Computed values

[r2SCAN] monoclinic Ta1 Ti3 W1 (C2/m): nearest-neighbour Ti–W distance = 2.64 Å, first-neighbor distance r(Ti–Ti) = 2.67 Å, nearest-neighbour Ta–W distance = 2.79 Å
[r2SCAN shifted to the HSE06 gap] trigonal Am1 O6 Th2 (P-3m1): n_⊥c (λ = 589 nm) = 2.17, RI at 589 nm (along c) = 2.21
[r2SCAN] monoclinic Ag3 Ca3 Cu1 (C2/m): mean atoms-in-molecules (AIM) basin volume for Ca = 15.7 Å3, mean atoms-in-molecules (AIM) basin volume for Cu = 21.6 Å3, mean atoms-in-molecules (AIM) basin volume for Ag = 33.7 Å3
[r2SCAN+rVV10] orthorhombic Cu1 Dy2 Rb1 Se4 (Cmcm): hole eff. mass (a direction) = 0.34 mₑ, hole effective mass along c = 1.2 mₑ, effective hole mass parallel to b = 2.2 mₑ